Simulation summary

Sc3PtGa5 (space group P-62m), (10-10) surface, 17.2 Å film by r²SCAN → density of states within about 0.2 eV of the Fermi level 0.392 states/eV per atom
MgNi2Ga, (110) film, about 8 Å thick, with Sn for the outermost Ga by PBEsol → density of states within about 0.2 eV of the Fermi level 0.619 states/eV per atom